First-principles data

When the (1 0 1) Ga<sub>3</sub>VHf<sub>4</sub> surface [I4/mcm] (11.6 Å slab) is calculated with HSE06, the E<sub>vac</sub> − E<sub>F</sub> is 3.75 eV.
We ran SOGGA on the (1 0 0) AlAu<sub>2</sub> surface [Pnma] (13.6 Å slab) and found that its E<sub>vac</sub> − E<sub>F</sub> is 4.64 eV.
We ran PBEsol on the (110) surface of ScPdIn2 [C2/m] (11.2 Å film) and found that its E<sub>vac</sub> − E<sub>F</sub> is 3.99 eV.
We ran r2SCAN on the (11-20) surface of Ti2Ir3Sn2 [R3m] (8.8 Å film) and found that its E<sub>vac</sub> − E<sub>F</sub> is 4.32 eV.
We ran r2SCAN on the (0 0 1) Ga<sub>2</sub>Sr<sub>5</sub> surface [C2/c] (8.1 Å slab) and found that its E<sub>vac</sub> − E<sub>F</sub> is 2.69 eV.
We ran HSE06 on the (10-10) Al<sub>3</sub>ZnSc<sub>3</sub>Si<sub>2</sub> surface [P-62m] (5.8 Å slab) (remark: doubtful) and found that its E<sub>vac</sub> − E<sub>F</sub> is 3.22 eV.
We ran HISS on the (100) surface of Co3Pt4Ni2 [C2/m] (7.8 Å film) and found that its E<sub>vac</sub> − E<sub>F</sub> is 4.41 eV.
When the (010) surface of La2GaAl5 [Amm2] (9.9 Å film) is calculated with HSE06, the E<sub>vac</sub> − E<sub>F</sub> is 3.45 eV.
When the (100) surface of Ir5Rh4 [I4/mmm] (16.1 Å film) is calculated with HISS, the E<sub>vac</sub> − E<sub>F</sub> is 4.53 eV.
We ran HISS on the (0 0 1) Al<sub>2</sub>Mo surface [Cmcm] (9.2 Å slab) and found that its E<sub>vac</sub> − E<sub>F</sub> is 4.05 eV.
When the (1 1 0) Al<sub>5</sub>Ta<sub>4</sub> surface [I4/mmm] (12.5 Å slab) is calculated with r2SCAN, the E<sub>vac</sub> − E<sub>F</sub> is 4.53 eV.
When the (11-20) C40 titanium disilicide surface (8.6 Å slab) is calculated with vdW-DF2, the E<sub>vac</sub> − E<sub>F</sub> is 4.02 eV. Experiment gives TiSi2 (Fddd) a work function of 4 eV.
We ran r2SCAN on the (1 1 0) NiPd<sub>2</sub>Pt<sub>2</sub>Fe<sub>5</sub> surface [P4mm] (5.6 Å slab) and found that its E<sub>vac</sub> − E<sub>F</sub> is 4.69 eV.
When a nanosheet of Ni<sub>3</sub>GeTe<sub>2</sub> [P6<sub>3</sub>/mmc] (1-layer-thick film) is calculated with LDA, the E<sub>vac</sub> − E<sub>F</sub> is 4.38 eV.
When a thin (001)-oriented layer of Zn<sub>2</sub>Ti<sub>3</sub>O (film thickness ~8 Å, plane indexed on the ordered lattice) is calculated with r2SCAN, the E<sub>vac</sub> − E<sub>F</sub> is 3.70 eV.
When a neutral Se vacancy in a sheet of Hf3S2SeTe3 (36-atom cell) is calculated with PBEsol (remark: doubtful), the E<sub>vac</sub> − E<sub>F</sub> is 4.45 eV.
We ran r2SCAN+SOC on the (10-11) surface of Pt4Ag [R-3m] (9.5 Å film) and found that its E<sub>vac</sub> − E<sub>F</sub> is 5.31 eV.
We ran r2SCAN+SOC on the (010) surface of La6SbTe3S2 [C2/m] (19.6 Å film) and found that its E<sub>vac</sub> − E<sub>F</sub> is 2.33 eV.
We ran r2SCAN+D3(BJ)-ATM on the (1 0 0) Zr<sub>3</sub>As<sub>2</sub> surface [Pnma] (10.5 Å slab) and found that its E<sub>vac</sub> − E<sub>F</sub> is 3.80 eV.
When the (1 0 0) Sn<sub>3</sub>In<sub>8</sub> surface [C2/m] (5.1 Å slab) is calculated with PBEsol, the E<sub>vac</sub> − E<sub>F</sub> is 4.16 eV.
We ran r2SCAN on the (1 0 0) Fe<sub>2</sub>Ge surface [I4/mmm] (7.6 Å slab) and found that its E<sub>vac</sub> − E<sub>F</sub> is 4.06 eV.
When the (10-10) PtCaGe surface [P-62m] (18.2 Å slab) is calculated with PBEsol, the E<sub>vac</sub> − E<sub>F</sub> is 2.91 eV.
We ran HSE06 on the (1 1 0) Zr<sub>4</sub>CN surface [I4<sub>1</sub>md] (10.8 Å slab) and found that its E<sub>vac</sub> − E<sub>F</sub> is 3.02 eV.
When the (10-10) hexagonal Laves phase V<sub>2</sub>Ta surface (8.7 Å slab) is calculated with PBEsol, the E<sub>vac</sub> − E<sub>F</sub> is 4.26 eV.